At the r²SCAN with HSE06's shift level, a-As₃₇Ge₂₈Se₃₅ (remark: a learned potential made the glass) shows a refractive index at 1550 nm of 3.390.
At the r²SCAN with HSE06's shift level, a-As₂₉Se₇₁ (remark: a learned potential made the glass) shows a refractive index at 1550 nm of 2.758.
According to r²SCAN with HSE06's shift, a-Ga₈S₃₀Se₆₂ (remark: a learned potential made the glass) has a refractive index at 1550 nm of 2.499.
At the r²SCAN with HSE06's shift level, a-Ag₂₁As₂₃Ge₉Se₄₇ (remark: a learned potential made the glass) shows a refractive index at 1550 nm of 3.579.
At the r²SCAN with HSE06's shift level, amorphous Si16Te84 (remark: a learned potential made the glass) shows a refractive index at 1550 nm of 4.137.
At the r²SCAN with HSE06's shift level, a-Ga₁₉Se₂₇Te₅₄ (remark: a learned potential made the glass) shows a refractive index at 1550 nm of 4.117.
At the r²SCAN with HSE06's shift level, amorphous Si40Se60 (remark: a learned potential made the glass) shows a refractive index at 1550 nm of 2.242.
At the r²SCAN with HSE06's shift level, a-Ge₇Se₅₃Te₄₀ (remark: a learned potential made the glass) shows a refractive index at 1550 nm of 3.554.
At the r²SCAN with HSE06's shift level, a-As₄₂Ge₂₃Te₃₅ (remark: a learned potential made the glass) shows a refractive index at 1550 nm of 4.239.
At the r²SCAN with HSE06's shift level, a-S₅₈Se₂₁Si₂₁ (remark: a learned potential made the glass) shows a refractive index at 1550 nm of 1.973.
At the r²SCAN with HSE06's shift level, a-As₃₃S₁₀Te₅₇ (remark: a learned potential made the glass) shows a refractive index at 1550 nm of 4.259.
At the r²SCAN with HSE06's shift level, a-Ge₈Se₁₉Si₂₁Te₅₂ (remark: a learned potential made the glass) shows a refractive index at 1550 nm of 3.197.